First-principles data

crystal & space group & method & remark & result \\
\hline
YNi2Al2 & I4/mmm & PET-OMat-S (machine-learned potential) & - & single-crystal elastic constant C44 33.26 GPa; polycrystalline Poisson's ratio ν (Hill average) 0.371; longitudinal sound speed in the polycrystalline material 5.226 km s⁻¹; shear sound speed (polycrystalline) 2.364 km s⁻¹; Debye temperature Θ$_D$ from the average sound velocity 312.1 K \\
HgSTe$_3$Zn$_3$ & No. 156 & SevenNet-0 (machine-learned potential) & - & single-crystal elastic constant C44 11.29 GPa; polycrystalline Poisson's ratio ν (Hill average) 0.368; longitudinal sound speed in the polycrystalline material 3.150 km s⁻¹; shear sound speed (polycrystalline) 1.441 km s⁻¹; Debye temperature Θ$_D$ from the average sound velocity 157.7 K \\
LiLuTe$_2$ & No. 164 & PET-MAD-S 1.6 (machine-learned potential) & - & single-crystal elastic constant C44 20.40 GPa; polycrystalline Poisson's ratio ν (Hill average) 0.202; longitudinal sound speed in the polycrystalline material 3.233 km s⁻¹; shear sound speed (polycrystalline) 1.975 km s⁻¹; Debye temperature Θ$_D$ from the average sound velocity 215.4 K \\
BFe$_6$Si$_2$ & No. 189 & PBEsol & - & single-crystal elastic constant C44 148.9 GPa; highest Γ-point phonon frequency of the simulation cell 635.6 1/cm; polycrystalline Poisson's ratio ν (Hill average) 0.304; longitudinal sound speed in the polycrystalline material 7.049 km s⁻¹; shear sound speed (polycrystalline) 3.739 km s⁻¹; Debye temperature Θ$_D$ from the average sound velocity 570.3 K \\
GeSc$_5$Te$_4$ & No. 87 & PET-MAD-S 1.6 (machine-learned potential) & - & single-crystal elastic constant C44 24.92 GPa; polycrystalline Poisson's ratio ν (Hill average) 0.268; longitudinal sound speed in the polycrystalline material 4.480 km s⁻¹; shear sound speed (polycrystalline) 2.523 km s⁻¹; Debye temperature Θ$_D$ from the average sound velocity 287.1 K \\
FeHf$_2$PtSb$_2$ & No. 122 & HSE06 & - & single-crystal elastic constant C44 80.34 GPa; polycrystalline Poisson's ratio ν (Hill average) 0.282; longitudinal sound speed in the polycrystalline material 4.711 km s⁻¹; shear sound speed (polycrystalline) 2.595 km s⁻¹; Debye temperature Θ$_D$ from the average sound velocity 319.1 K \\
NbIr4Al5 & P4/mmm & PET-OMat-S (machine-learned potential) & - & single-crystal elastic constant C44 121.6 GPa; polycrystalline Poisson's ratio ν (Hill average) 0.279; longitudinal sound speed in the polycrystalline material 5.438 km s⁻¹; shear sound speed (polycrystalline) 3.013 km s⁻¹; Debye temperature Θ$_D$ from the average sound velocity 411.2 K \\
MoPd$_3$Pt$_3$ & No. 176 & EAM (force field) & - & single-crystal elastic constant C44 33.12 GPa; polycrystalline Poisson's ratio ν (Hill average) 0.396; longitudinal sound speed in the polycrystalline material 4.263 km s⁻¹; shear sound speed (polycrystalline) 1.772 km s⁻¹; Debye temperature Θ$_D$ from the average sound velocity 241.1 K \\
AsP$_3$ & No. 146 & PBEsol & - & single-crystal elastic constant C44 43.51 GPa; polycrystalline Poisson's ratio ν (Hill average) 0.292; longitudinal sound speed in the polycrystalline material 4.408 km s⁻¹; shear sound speed (polycrystalline) 2.390 km s⁻¹; Debye temperature Θ$_D$ from the average sound velocity 295.4 K \\
In2Ga4P5As & P3m1 & SevenNet-0 (machine-learned potential) & - & single-crystal elastic constant C44 24.63 GPa; polycrystalline Poisson's ratio ν (Hill average) 0.317; estimated Vickers hardness (empirical correlation) 4.090 GPa \\
CuGa$_2$AsTe$_2$ & No. 22 & PBEsol & doubtful: it relaxed to a cell whose proportions differ from the given one's by over 8% & single-crystal elastic constant C44 38.57 GPa; polycrystalline Poisson's ratio ν (Hill average) 0.291; longitudinal sound speed in the polycrystalline material 4.146 km s⁻¹; shear sound speed (polycrystalline) 2.253 km s⁻¹; Debye temperature Θ$_D$ from the average sound velocity 254.1 K \\
Br$_4$Cs$_3$In & No. 139 & PET-OMAD-S (machine-learned potential) & - & single-crystal elastic constant C44 2.92 GPa; highest Γ-point phonon frequency of the simulation cell 90.76 1/cm; polycrystalline Poisson's ratio ν (Hill average) 0.333; longitudinal sound speed in the polycrystalline material 2.360 km s⁻¹; shear sound speed (polycrystalline) 1.182 km s⁻¹; Debye temperature Θ$_D$ from the average sound velocity 112.4 K \\